With r²SCAN, we obtain for tetragonal LaRhSi3 (space group I4mm, no. 107) (shear strain of +3.6% between the [100] and [001] directions) a DOS within ~0.2 eV of EF of 0.334 states/eV per atom, an E_strain of 5.128 meV atom⁻¹ and a shear stress τ of 2.555 GPa. With r²SCAN, we obtain for rhombohedral V5CN4 (space group R-3m, no. 166) (at 3 GPa) a DOS within ~0.2 eV of EF of 0.716 states/eV per atom. Calculations on rhombohedral GaBNSb (space group R3m, no. 160) with GGA-PBE yield a DOS within ~0.2 eV of EF of 0.130 states/eV per atom. With r²SCAN, we obtain for Ti6GaSb (space group P-6m2) (at 5 GPa) a DOS within ~0.2 eV of EF of 0.904 states/eV per atom. Calculations on cubic RuSi2 (space group Fm-3m, no. 225) (same cell size and shape as CoSi2) with WC yield a DOS within ~0.2 eV of EF of 0.578 states/eV per atom and a ⟨vF⟩ of 6.648 10⁵ m/s. Calculations on tetragonal AgTlSe2 (space group I-4m2, no. 119) with r²SCAN+rVV10 yield a DOS within ~0.2 eV of EF of 0.587 states/eV per atom and a ⟨vF⟩ of 5.382 10⁵ m/s. With r²SCAN+rVV10, we obtain for Mo3C (space group Cmcm) (at 6 GPa) a DOS within ~0.2 eV of EF of 0.592 states/eV per atom. Calculations on tetragonal PtHg2 (space group P4/mmm, no. 123) (uniaxial strain ∥ [110]: -1.5%) with r²SCAN yield a DOS within ~0.2 eV of EF of 0.323 states/eV per atom, an E_strain of 0.398 meV atom⁻¹ and a longitudinal stress in uniaxial tension (+) or compression (−) of -0.449 GPa. With r²SCAN+rVV10, we obtain for monoclinic C3Si5 (space group Cm, no. 8) a DOS within ~0.2 eV of EF of 0.196 states/eV per atom. Calculations on Nb2Pt3Co3 (space group P-4m2) with LDA yield a DOS within ~0.2 eV of EF of 0.624 states/eV per atom, a spin polarisation near the Fermi level of -25.67 % and a highest spin moment of any atom of 0.336 Bohr magnetons. With GGA-PBE, we obtain for rhombohedral MgSiAs2 (magnesium silicon arsenide) (space group R-3m, no. 166) (under biaxial strain of +3% in the (0001) plane) a DOS within ~0.2 eV of EF of 0.533 states/eV per atom, a ⟨vF⟩ of 5.500 10⁵ m/s and a mean in-plane stress σ∥ (positive = tensile) of 3.612 GPa. Calculations on In2GaNAs2 (space group Imm2) with GGA-PBEsol yield a DOS within ~0.2 eV of EF of 0.111 states/eV per atom. With GGA-PBE, we obtain for cubic Ti3Sb a DOS within ~0.2 eV of EF of 1.707 states/eV per atom. Calculations on CeRu2Si2 (space group I4/mmm) with PBE+SOC yield a DOS within ~0.2 eV of EF of 1.200 states/eV per atom and a highest spin moment of any atom of 0.215 Bohr magnetons. Calculations on Ta3Mo2C5 (space group Immm) with WC yield a DOS within ~0.2 eV of EF of 0.454 states/eV per atom. With PW91, we obtain for cubic Li (lithium metal) (space group Fm-3m, no. 225) a DOS within ~0.2 eV of EF of 0.497 states/eV per atom and a ⟨vF⟩ of 7.975 10⁵ m/s. Calculations on cubic LiMgIn2 (space group F-43m, no. 216) (at 1.5 GPa) with GGA-PBEsol yield a DOS within ~0.2 eV of EF of 0.479 states/eV per atom and a ⟨vF⟩ of 9.217 10⁵ m/s. With GGA-PBEsol, we obtain for MoCrC2 (space group P63/mmc) (-3% biaxial strain in the (0001) plane) (remark: doubtful: the average over energy may be far from the value at the Fermi level itself, and can even change the other way) a DOS within ~0.2 eV of EF of 0.305 states/eV per atom. With LDA, we obtain for trigonal SnReS2Se2 (space group P3m1, no. 156) a DOS within ~0.2 eV of EF of 0.544 states/eV per atom, a spin polarisation near the Fermi level of 27.49 % and a highest spin moment of any atom of 0.625 Bohr magnetons. Calculations on hexagonal Co2Si (dicobalt silicide) (space group P6_3/mmc, no. 194) (at 8 GPa) with AM05 yield a DOS within ~0.2 eV of EF of 0.867 states/eV per atom. With PW91, we obtain for Pd2CuIn (space group P-6m2) a DOS within ~0.2 eV of EF of 0.188 states/eV per atom and a ⟨vF⟩ of 5.314 10⁵ m/s. With GGA-PBE, we obtain for Cr2WMoN4 (space group Cm) (+2.4% biaxial strain in the (100) plane, other dimensions held) a DOS within ~0.2 eV of EF of 0.643 states/eV per atom, an E_strain of 21.89 meV atom⁻¹ and a mean in-plane stress σ∥ (positive = tensile) of 15.10 GPa. With revPBE+SOC, we obtain for monoclinic Pt3IrSi4 (space group Pm, no. 6) (under biaxial strain of +3% in the (001) plane) a DOS within ~0.2 eV of EF of 0.260 states/eV per atom. Calculations on K2PdBr4 (space group I4/mmm) with r²SCAN (remark: doubtful) yield a DOS within ~0.2 eV of EF of 0.190 states/eV per atom.